DFT results

HSE06 predicts that Rb2S4Sn2Sr [C2/m] (biaxially strained by +1% in the (001) plane) has a calculated band gap of 1.37 eV.